Simulation summary

At the scalar-relativistic r²SCAN level, a pair of neutral Ga and Sb atoms in vacuum (lowest state found, repulsive part of V(R), classical collision of moving Sb with stationary Ga, lab-frame projectile energy) (remark: not checked against measurements) shows a nuclear stopping cross section at 275 eV of 567 eV Å², a nuclear stopping cross section at 824 eV of 1100 eV Å², a nuclear stopping cross section at 2746 eV of 2060 eV Å² and a nuclear stopping cross section at 8239 eV of 3240 eV Å².
According to scalar-relativistic r²SCAN, an isolated pair of neutral Ar and Re atoms (lowest electronic state found, classical scattering by the repulsive part of the potential, Re striking Ar at rest, by laboratory energy) (remark: not checked against measurements) has a nuclear stopping cross section at 566 eV of 698 eV Å², a nuclear stopping cross section at 1698 eV of 1300 eV Å², a nuclear stopping cross section at 5661 eV of 2340 eV Å² and a nuclear stopping cross section at 16984 eV of 3620 eV Å².
At the scalar-relativistic r²SCAN level, a pair of neutral Mn and Te atoms in vacuum (lowest state found, repulsive part of V(R), classical collision of moving Mn with stationary Te, lab-frame projectile energy) (remark: not checked against measurements) shows a nuclear stopping cross section at 143 eV of 275 eV Å², a nuclear stopping cross section at 429 eV of 513 eV Å², a nuclear stopping cross section at 1431 eV of 895 eV Å² and a nuclear stopping cross section at 4292 eV of 1410 eV Å².
According to scalar-relativistic r²SCAN, a pair of neutral F and Ga atoms in vacuum (lowest state found, repulsive part of V(R), classical collision of moving F with stationary Ga, lab-frame projectile energy) (remark: not checked against measurements) has a nuclear stopping cross section at 127 eV of 107 eV Å², a nuclear stopping cross section at 382 eV of 187 eV Å², a nuclear stopping cross section at 1272 eV of 294 eV Å² and a nuclear stopping cross section at 3817 eV of 403 eV Å².
According to scalar-relativistic r²SCAN, a pair of neutral As and Tc atoms in vacuum (lowest state found, repulsive part of V(R), classical collision of moving Tc with stationary As, lab-frame projectile energy) (remark: not checked against measurements) has a nuclear stopping cross section at 231 eV of 502 eV Å², a nuclear stopping cross section at 692 eV of 953 eV Å², a nuclear stopping cross section at 2307 eV of 1710 eV Å² and a nuclear stopping cross section at 6920 eV of 2750 eV Å².
According to scalar-relativistic r²SCAN, a pair of neutral Te and Re atoms in vacuum (lowest state found, repulsive part of V(R), classical collision of moving Te with stationary Re, lab-frame projectile energy) (remark: not checked against measurements) has a nuclear stopping cross section at 169 eV of 467 eV Å², a nuclear stopping cross section at 506 eV of 911 eV Å², a nuclear stopping cross section at 1685 eV of 1740 eV Å² and a nuclear stopping cross section at 5056 eV of 2940 eV Å².
According to scalar-relativistic r²SCAN, a pair of neutral C and Ta atoms in vacuum (lowest state found, repulsive part of V(R), classical collision of moving Ta with stationary C, lab-frame projectile energy) (remark: not checked against measurements) has a nuclear stopping cross section at 1607 eV of 480 eV Å², a nuclear stopping cross section at 4820 eV of 878 eV Å², a nuclear stopping cross section at 16065 eV of 1460 eV Å² and a nuclear stopping cross section at 48196 eV of 2060 eV Å².
According to scalar-relativistic r²SCAN, a pair of neutral H and Te atoms in vacuum (lowest state found, repulsive part of V(R), classical collision of moving H with stationary Te, lab-frame projectile energy) (remark: not checked against measurements) has a nuclear stopping cross section at 101 eV of 1.89 eV Å², a nuclear stopping cross section at 302 eV of 2.63 eV Å², a nuclear stopping cross section at 1008 eV of 3.25 eV Å² and a nuclear stopping cross section at 3024 eV of 3.14 eV Å².